* Rb6PAs (P-6m2), neutral Rb vacancy (next to 3 As, 1 P and 7 Rb), 24-atom cell, from the pure elements: DFT-PBE defect formation enthalpy ΔH_f 0.51 eV
* ordered NbAs₀.₅P₀.₅ (No. 44), neutral arsenic monovacancy (V_{As}), 36-atom supercell at +2% (001) epitaxial strain ({001} in tetragonal indexing), pure-element chemical potentials: DFT-r2SCAN defect formation enthalpy ΔH_f 4.26 eV
* Ti₂CN (No. 166), neutral carbon monovacancy (V_{C}), 28-atom supercell, elemental reference states: DFT (LDA) (remark: doubtful: it includes the strain energy of another functional's geometry) defect formation enthalpy ΔH_f 0.86 eV
* low-temperature lithium arsenate, neutral oxygen monovacancy (V_{O}) (site 3 of 3), 32-atom supercell, elemental reference states: revPBE+D3(BJ) (remark: doubtful: it includes the strain energy of another functional's geometry) defect formation enthalpy ΔH_f 3.14 eV
* SnGe5Si2 (P3m1), neutral Sn-on-Ge antisite (next to 4 Si), 32-atom cell, from the pure elements: DFT-PBEsol defect formation enthalpy ΔH_f 0.28 eV
* WMoS3Te (P3m1), neutral S-on-Mo antisite, 24-atom cell, from the pure elements: DFT-PBE (remark: doubtful: it includes the strain energy of another functional's geometry) defect formation enthalpy ΔH_f 6.36 eV
* ordered InP₀.₂₅As₀.₇₅ (No. 121), neutral arsenic-on-phosphorus antisite defect (As_{P}), 32-atom supercell, elemental reference states: DFT-PBE defect formation enthalpy ΔH_f -0.02 eV
* Sb₄SSe₃I₄ (No. 6), neutral antimony monovacancy (V_{Sb}) (site 2 of 4), 24-atom supercell, elemental reference states: PBE+D3(BJ) defect formation enthalpy ΔH_f 2.62 eV
* WMoS₂Te₂ (No. 156), neutral sulfur monovacancy (V_{S}) (next to 3 W), 24-atom supercell, elemental reference states: PBE+D3(BJ) defect formation enthalpy ΔH_f 3.92 eV
* ordered Sn₀.₂₅Ge₀.₇₅O₂ (No. 65), neutral hydrogen interstitial (Hᵢ), 24-atom supercell, elemental reference states: DFT-PBE defect formation enthalpy ΔH_f 1.10 eV
* D022 TaAl3 (I4/mmm), neutral Ta vacancy, 36-atom cell, Ta-rich: PET-OMat-S (machine-learned potential) defect formation enthalpy ΔH_f 1.94 eV
* ordered AlAs₀.₅Sb₀.₅ (No. 160), neutral aluminum-on-antimony antisite defect (Al_{Sb}), 28-atom supercell, elemental reference states: DFT-PBEsol defect formation enthalpy ΔH_f 2.38 eV
* SnGeSi₂O₈ (No. 65), neutral silicon monovacancy (V_{Si}), 24-atom supercell, elemental reference states: DFT-r2SCAN defect formation enthalpy ΔH_f 14.40 eV
* Ga₂AlAs₂Sb (No. 44), neutral aluminum monovacancy (V_{Al}), 30-atom supercell, elemental reference states: PBEsol+D3(BJ) (remark: doubtful: it includes the strain energy of another functional's geometry) defect formation enthalpy ΔH_f 2.51 eV
* Zr₃MoC₄ (No. 166), neutral carbon monovacancy (V_{C}) (next to 6 Zr), 32-atom supercell, elemental reference states: DFT-PBEsol defect formation enthalpy ΔH_f 1.10 eV
* ordered Cd₀.₅Zn₀.₅O (No. 123), neutral zinc-on-cadmium antisite defect (Zn_{Cd}), 32-atom supercell, elemental reference states: DFT (LDA) (remark: doubtful: it includes the strain energy of another functional's geometry) defect formation enthalpy ΔH_f -0.96 eV